1. alpha-quartz SiO2, complex of a C substitutional on Si and a C substitutional on Si (CSi–CSi), charge +1, C1 symmetry, local vibrational mode: the 2nd highest of 5: HSE06 at r2SCAN's lattice (remark: its lab check passed, but had no case like this) harmonic vibrational wavenumber 1600 cm^-1
2. pristine Si(001)(2×1), gain peak (mostly the antisymmetric deformation of CH3 bonded to Si) in the infrared difference spectrum (after less before, reacting groups only, field normal to the surface, 20 cm-1 line width) of the step SiH3CH3(g) → SiH2CH3* + H* (at the two atoms of one dimer (bare Si and bare Ge)), 2.4 nm² per periodic cell: r2SCAN+rVV10 (remark: the product may have lower forms) ω_harm 1440 cm^-1